Calculated properties

Within HSE, RbPrSe2 (space group R-3m) (at 0.5 GPa) is found to have a total magnetic moment per atom of 0.5 Bohr magnetons per atom.